amorphous In-Zn oxide (In:Zn = 1:3), Zn atom (bonded to 3 O and 1 H; to 4 O without the defect; 1.73 Å from the defect) at an O vacancy holding one H (charge -1; as H on metal; the missing O was bonded to 3 In and 1 Zn; nearest metals In at 1.7 Å, Zn at 2.0 Å, Zn at 2.2 Å, Zn at 2.7 Å and Zn at 3.0 Å)
functional: LAK on r²SCAN geometries
remark: such values missed their lab check; a learned potential made the glass; it may ionize in a larger cell; metals trap two of the electrons, and in HSE06 such forms are almost never as stable as charge +1
⁶⁷Zn NMR quadrupolar coupling parameter C_Q: 15.2 MHz

amorphous In-Ga-Zn-O (In:Ga:Zn = 4:2:3), O atom (bonded to 1 In, 1 Ga and 2 Zn; 2.97 Å from the defect) at an O vacancy (charge +2; the missing O was bonded to 3 In; nearest metals In at 2.3 Å, In at 2.4 Å, In at 2.7 Å, Ga at 3.0 Å and Zn at 3.1 Å)
functional: DFT (r2SCAN)
remark: such values missed their lab check; a learned potential made the glass; includes a lasting rearrangement of the glass
¹⁷O QCC (C_Q): 3.14 MHz
ηQ: 0.42

CH3NCH2 adsorbed on Rh(111)
functional: r²SCAN+rVV10//rev-vdW-DF2
remark: the same calculation in rev-vdW-DF2 missed its lab check on binding energies; the slab's lower magnetic state isn't used
harmonic free energy of adsorption at 10 Pa and 200 °C: -0.67 eV
harmonic free energy of adsorption at 10 Pa and 300 °C: -0.39 eV
harmonic free energy of adsorption at 10 Pa and 400 °C: -0.11 eV

the reaction AlBrCl2* → AlBrCl* + Cl* on Al/Sc-terminated Al3Sc(111)
functional: r²SCAN+rVV10//rev-vdW-DF2
remark: the same calculation in rev-vdW-DF2 missed its lab check
activation barrier relative to the adsorbed reactant: 0.24 eV
apparent activation barrier, referenced to the gas-phase reactant: -1.78 eV

Si₂Cl₆ adsorption on Si(100)-2×1 with a single F on each atom of every dimer, molecular adsorbate, areal density 0.85 nm⁻²
functional: r²SCAN+rVV10
surface distortion energy: 0.03 eV
adsorbate distortion energy: 0.09 eV
ΔE_int of the deformed adsorbate and slab: -0.63 eV
nonlocal dispersion component of E_ads: -0.43 eV

hydroxylated monoclinic ZrO₂(1̄11) facet bearing 4.5 bridging OH groups per square nanometer, reaction O-H* + HfCl4 → O-HfCl3* + HCl at a full inhibitor layer of ethanol (bound by EtOH + OH* → C2H5O* + H2O; 4.5 per nm²), less one molecule per cell,, 1.33 nm² surface unit cell
functional: r²SCAN+rVV10
remark: not checked against measurements
ΔEr for non-interacting reactants going to non-interacting products: -1.76 eV

hafnium dioxide (HfO₂), struck O lattice atom, monoclinic baddeleyite, a < b < c, β = 99°, PKA coordinated by 4 Hf, 192-atom supercell at 0 K, recoil direction about 3° from [1̄00] and 43° from the direction to a bonded neighbor, impact parameter 1.2 Å to the O atom 2.2 Å ahead, single trajectory at a PKA energy of 20.6 eV
functional: HSE06 on r²SCAN geometries
remark: not checked against measurements
stored energy E_stored of the displacement damage after structural relaxation: 5.42 eV

polar o-Hf₀.₅Zr₀.₅O₂ with 12.5% of the cations replaced by Ga and 3.12% of the O sites left vacant as compensation, single-domain (001) epitaxial film at -2% in-plane biaxial strain, single Hf₁₄Zr₁₄Ga₄O₆₂ SQS, 1 ∥ long axis, 3 ∥ polarization defined relative to the fluorite phase
functional: r²SCAN+rVV10
remark: not checked against measurements
d33,eff of a clamped film along the film normal: -2.66 pm/V

amorphous InGaZnO4 (cooled at 3 K/ps), O atom (of a hydroxyl; neighbours Ga at 1.96 Å (which has 5 O), In at 2.40 Å (6 O), In at 2.53 Å (4 O), In at 2.57 Å (6 O); H at 1.026 Å; 1.03 Å from the defect) at interstitial H (charge -1; as a hydroxyl; nearest metals In at 2.3 Å, Ga at 2.5 Å, In at 2.5 Å, Ga at 2.8 Å and Zn at 3.0 Å)
functional: DFT (r2SCAN)
remark: not checked against measurements; a learned potential made the glass; metals trap two of the electrons, and in HSE06 such forms are almost never as stable as charge +1; without the cell's charged background, about 0.2 eV higher per unit of positive charge; with the core hole its sign may differ
initial-state contribution to the O 1s binding energy shift from the average over O atoms in the defect-free film: 0.49 eV
initial-state chemical shift of the O 1s XPS binding energy from the same atom's defect-free value: 0.44 eV

formation of the loosely bound complex Cu(C₂H₄)⁻ and a free Cl atom by DEA to CuCl(C₂H₄) in the gas phase
functional: PBE0-D3(BJ)//ωB97X-D3(BJ)
remark: not checked against measurements
thermodynamic threshold energy at 0 K: 4.11 eV

fluorite-type cobalt disilicide, antimony dopant on a silicon site
functional: RPBE
remark: not checked against measurements
elastic dipole P, with Pij = P δij (positive for expansion of the host): 11.4 eV

Mo interstitial in a-TiB₂, starting positions at the largest voids, after relaxation, mean over sites
functional: DFT (r2SCAN)
remark: this method missed its lab check; a learned potential made the glass; the glass settled further at some sites; single hops understate the barrier to diffusion
lowest hopping barrier (single jump): 2.56 eV
solution energy at the easiest hop's saddle against bulk Mo: 1.90 eV

bare W(110), reaction Hf(OiPr)4 → Hf(OiPr)3* + OiPr* (Hf(OiPr)4 = tetraisopropoxohafnium) at a full inhibitor layer of acetic acid (bound by AcOH → C2H3O2* + ½ H2; 7.4 per nm²), less one molecule per cell,, 1.48 nm² cell
functional: r²SCAN+rVV10
remark: not checked against measurements; the inhibitors move aside, over an unknown barrier
adsorbed-product state energy with respect to the isolated reactants: 1.39 eV

gaseous TeHCl, name: chlorohydridotellurium
functional: ωB97M-V//ωB97X-D3(BJ)
Te-centred 5p character of the orbital holding the additional electron in the structurally relaxed anion: 67 %
Cl-centred 3p character of the orbital holding the additional electron in the structurally relaxed anion: 29 %
r.m.s. radius of the attached electron's orbital in the geometry-optimised anion: 2.1 Å

O dangling bond (backed by one Hf) near the interface of amorphous HfO₂ on monolayer WSe₂, distance from interface 1 into the amorphous HfO₂: 1.3 Å
functional: HSE06+D3(BJ)
remark: one site in one model; one charge is only metastable; this method missed its lab check
(0/-1) charge transition level above the VBM of monolayer WSe₂: -0.04 eV
transition level below conduction band of monolayer WSe2 (0/-1): 1.79 eV
0/-1 trap level above the valence band edge of amorphous HfO₂: 2.32 eV
separation between the amorphous HfO₂ conduction-band edge and the 0/-1 trap level, EC − Et: 3.24 eV

a-InGaO (In:Ga = 3:1), In atom (bonded to 6 O at 2.07 to 2.52 Å), defect-free, melt-quenched sample 2
functional: r²SCAN with semicore states
remark: such values missed their lab check, which had only other elements; a learned potential made the glass; the sign means little, as η is near 1
nuclear quadrupole interaction constant C_Q(¹¹⁵In): 305 MHz